Simulation summary

CsLaSSe [R3m]
functional: HSE
electron effective mass: 0.53 electron masses

MgCdZn5S7 [R3m]
functional: r²SCAN
electron effective mass: 0.22 electron masses

Hg2SSe [#122]
functional: AK13
remark: doubtful: the gap is so narrow that the bands may be inverted
electron effective mass: 0.03 electron masses

LiGaSi2O6 [#21]
functional: GGA-PBEsol
electron effective mass: 0.53 electron masses

Cd2Mg2S3Se [#25]
functional: r²SCAN
electron effective mass: 0.21 electron masses

Rb2AuBr [#166]
functional: r²SCAN
electron effective mass: 0.41 electron masses

Zr3Pd4Sb4 [#121]
functional: HSE
electron effective mass: 0.42 electron masses

Ge2TiF8 [#12]
functional: TASK
remark: doubtful
electron effective mass: 8.35 electron masses

BeMg3Se2Te2 [#25]
functional: r²SCAN+rVV10
electron effective mass: 0.26 electron masses

FrCs2K3Br6 [#12]
functional: GGA-PBEsol
electron effective mass: 0.36 electron masses

NaLuRuH6 [F-43m]
functional: r²SCAN
electron effective mass: 0.65 electron masses

CrAlF6 [#148]
functional: PBEsol+U
electron effective mass: 5.07 electron masses